Simulation summary

Within DFT-r2SCAN, the N<sub>O</sub>–C<sub>Si</sub> complex in α-quartz O<sub>2</sub>Si (in its lowest form at each charge) (remark: the supercell may bias an open shell's anisotropy; not checked against measurements) is found to have a slope of the defect formation energy versus biaxial strain in the (001) plane (tensile positive) for charge state 0 of 90 meV/%, a minimum ∂E<sub>form</sub>/∂ε over orientations, uniaxial tension along [100] with lateral relaxation, charge state 0 of 5 meV/% and a strain derivative of the defect formation energy for uniaxial stress along [100] (tensile strain positive), charge state 0, maximum over defect orientations of 63 meV/%.
Within DFT-r2SCAN, the Fe<sub>Ga</sub>–Ca<sub>Ga</sub> complex in β-Ga<sub>2</sub>O<sub>3</sub> in C2/m (in its lowest form at each charge) (remark: the supercell may bias an open shell's anisotropy; not checked against measurements) is found to have a dE_f/dε_∥ ((001) biaxial strain, tension positive, charge state +1, E<sub>F</sub> = E<sub>VBM</sub>) of -161 meV/% and a strain derivative of the defect formation energy under uniaxial tension along [100], charge state +1, Fermi level at the VBM of -22 meV/%.